Simulation summary

Within rVV10, XeF2 (I4/mmm, tetragonal) is found to have a volume per atom of 20.6 A^3/atom.